First-principles data

AuFeSb4 (P2/m); DFT (PBEsol); density of states N(E) averaged over approximately EF ± 0.2 eV 0.470 states/eV per atom; arithmetic mean of the Voigt and Reuss shear moduli 45.39 GPa; VRH Young's modulus 117.8 GPa; ν_VRH 0.297; longitudinal acoustic velocity (polycrystalline average) 4.151 km s⁻¹; transverse acoustic velocity vT in polycrystalline form 2.230 km s⁻¹
Pt4Rh4Mo (I4/mmm); HSE06 hybrid DFT; density of states N(E) averaged over approximately EF ± 0.2 eV 0.743 states/eV per atom
WTiSi(001) surface (Pnma), 8.0 Å thick layer; DFT (PBEsol); density of states N(E) averaged over approximately EF ± 0.2 eV 0.582 states/eV per atom
VW2Si6 (I4/mmm), (110) surface, 6.7 Å film; r2SCAN+SOC; density of states N(E) averaged over approximately EF ± 0.2 eV 0.730 states/eV per atom
NbHf3VC5, (010) surface slab, ≈9-Å-thick layer with the outermost Nb substituted by Ta, indices in the ordered crystal's lattice basis; DFT (PBEsol); density of states N(E) averaged over approximately EF ± 0.2 eV 0.227 states/eV per atom
Mo2Zr2C3(11-20) surface (R3m), 6.3 Å thick layer; r2SCAN meta-GGA; density of states N(E) averaged over approximately EF ± 0.2 eV 0.621 states/eV per atom
PdSr2(100) surface (I4/mcm), 14.9 Å thick layer; vdW-DF-cx (remark: doubtful); density of states N(E) averaged over approximately EF ± 0.2 eV 0.469 states/eV per atom
Y3NiIn5 (P-62m); vdW-DF-cx; density of states N(E) averaged over approximately EF ± 0.2 eV 0.381 states/eV per atom